Computed values

[r²SCAN+U] sodium chromium molybdenum oxide NaCrMo2O8 (C2/c, no. 15): volume = 14.5 Å³ per atom
[r²SCAN+rVV10] ordered Cd0.25Zn0.75O (Pmn21, no. 31): volume = 12.7 Å³ per atom
[DFT-r2SCAN] rhenium germanide Re3Ge7 (Cmcm, no. 63): volume = 16.1 Å³ per atom
[r²SCAN+rVV10] TcHg7GeAs6P6 (R3, no. 146): volume = 23.5 Å³ per atom
[DFT-r2SCAN] Sc4C2SbHF (R3m, no. 160): volume = 14.4 Å³ per atom
[r²SCAN+rVV10] CsIn4As3Se2 (P42/mmc, no. 131): volume = 30.1 Å³ per atom
[DFT-PBEsol] magnesium rhodium thallium hydride Mg3Rh4Tl2H (I4/mmm, no. 139): volume = 15.5 Å³ per atom
[DFT-r2SCAN] DyCu4Ag (F-43m): volume = 14.7 Å³ per atom
[r²SCAN+rVV10] magnesium oxide MgO2 (Pnnm, no. 58): volume = 9.5 Å³ per atom
[r²SCAN+rVV10] cobalt palladium telluride Co3PdTe4 (P-42m, no. 111): volume = 22.6 Å³ per atom
[r²SCAN+rVV10] gallium tin antimonide GaSn2Sb (I-42d, no. 122): volume = 31.9 Å³ per atom
[DFT-HSE06] Cu2BeHfTe4 (I-4), no spin: volume = 27.3 Å³ per atom